Computed values

* Mg2CaBa3 (P4/mmm): hybrid DFT (HSE06) electronic density of states near the Fermi level (within about 0.4 eV) 0.946 states/eV per atom